DFT results

Task: estimate the r²SCAN's bands fitted to HSE06's (with spin-orbit coupling) result for Ag2ZnSiTe4 (space group I-4).
Answer: energy gap E_g of the band structure used, at the HSE06+SOC level 1.38 eV

Task: estimate the r²SCAN's bands fitted to HSE06's (with spin-orbit coupling) result for orthorhombic Ac3InS6 (space group Cmc2_1).
Answer: energy gap E_g of the band structure used, at the HSE06+SOC level 3.35 eV

Task: estimate the r²SCAN's bands fitted to HSE06's (with spin-orbit coupling) result for stannite Cu2CdSiTe4 (space group I-42m).
Answer: energy gap E_g of the band structure used, at the HSE06+SOC level 1.13 eV

Task: estimate the r²SCAN's bands fitted to HSE06's (with spin-orbit coupling) result for orthorhombic Sn2SeS (space group Pmc2_1).
Answer: energy gap E_g of the band structure used, at the HSE06+SOC level 0.85 eV

Task: estimate the r²SCAN's bands fitted to HSE06's (with spin-orbit coupling) result for In3AlP4 (space group P-43m).
Answer: energy gap E_g of the band structure used, at the HSE06+SOC level 2.04 eV

Task: estimate the r²SCAN's bands fitted to HSE06's (with spin-orbit coupling) result for beta-NaSn.
Answer: energy gap E_g of the band structure used, at the HSE06+SOC level 0.72 eV

Task: estimate the r²SCAN's bands fitted to HSE06's (with spin-orbit coupling) result for hexagonal Lu3CuGeSe7 (space group P6_3).
Answer: energy gap E_g of the band structure used, at the HSE06+SOC level 1.79 eV

Q: What does r²SCAN's bands fitted to HSE06's (with spin-orbit coupling) give for hexagonal InGa3Te4 (space group P6_3mc)?
A: The energy gap E_g of the band structure used, at the HSE06+SOC level is 0.79 eV.

Q: What does r²SCAN's bands fitted to HSE06's (with spin-orbit coupling) give for monoclinic Mg2ZnTe3 (space group Cc)?
A: The energy gap E_g of the band structure used, at the HSE06+SOC level is 2.58 eV.